Calculated properties

r²SCAN gives K3Na6As2P (Immm) a cell volume per atom of 24.1 A^3/atom.